DFT results

We ran r2SCAN+SOC on CaYS2 (C2/m) and found that its calculated electronic band gap is 0.00 eV.
We ran HSE06 on BaAu2SnSe2S2 (C2) and found that its V/N is 28.9 Å3/atom.
When GaAl4P2As3 (R3m) is calculated with LDA, the calculated electronic band gap is 1.15 eV.
We ran r2SCAN on a neutral S-on-Hg antisite defect in Mg3HgS4 (Cmmm) (pure-element reservoirs, 32-atom supercell) and found that its ΔEf is 1.90 eV.
When Se substituting for Cl (site 1 of 2) in Rb2ReFCl5 (I4mm) (1 in 20) is calculated with r2SCAN+D3(BJ) (remark: doubtful), the calculated maximum gap around the Fermi energy is 0.745 eV.
When the (11-20) surface plane of KLi2AcBi2 (P-3m1) (9.8 Å thick layer) is calculated with HSE06, the calculated electronic band gap is 1.05 eV.
When the (100) surface plane of rubidium silver bismuth chloride (I4/m) (14.6 Å thick layer) is calculated with HSE06, the specific surface energy is 0.16 J/m2.
When a 2D sheet of TiSnTaS6 (Cm) (1 ML) is calculated with HSE06+D3(BJ), the calculated electronic band gap is 0.00 eV.
We ran PBEsol on La2SnSe5 (Pbam) and found that its lowest zone-center optical phonon frequency (negative if imaginary) is 50.36 cm-1.
When a neutral La-on-Al antisite defect (next to 8 Al and 1 Fe) in LaFeAl11 (P-1) (26-atom host supercell) is calculated with HISS, the density of electronic states g(E) within roughly 0.4 eV on either side of the Fermi level is 0.357 states/eV per atom.
When the (11-20) surface plane of Ti4C2SSe (P-6m2) (8.0 Å thick layer) is calculated with r2SCAN+D3(BJ)-ATM, the E_vac − EF is 3.90 eV.
We ran r2SCAN on the (100) surface of stannite Ag2CdGeSe4 (I-42m) (14.7 Å film) and found that its specific surface energy is 0.54 J/m2.
When a sheet of Sn4SSe7 (Cm) (2 layers) is calculated with PET-OMat-S+D3(BJ) (machine-learned potential), the cleavage energy is 0.37 J/m2.
We ran HSE06 on a neutral missing Se atom (next to 3 Cd and 1 Pb) in PbCd3Se3Te (Pmm2) (32-atom host supercell) and found that its calculated maximum gap around the Fermi energy is 1.536 eV and its calculated energy of the lowest unoccupied state relative to the highest occupied state is 1.536 eV.
When Ag2CuPS4 (I-4) is calculated with PBEsol (remark: doubtful), the ε∞ (isotropic average) is 8.917 and the zero-frequency electronic refractive index (directional average) is 2.986.
When Pd substituting for Ni in Rh2PtNi (P4/mmm) (1 in 8) is calculated with r2SCAN, the lattice parameter a is 3.777 Å, the unit cell dimension c is 3.821 Å, the average bond length at the dopant site (12 nearest neighbors) is 2.717 Å and the change in cell volume per atom is 0.935 %.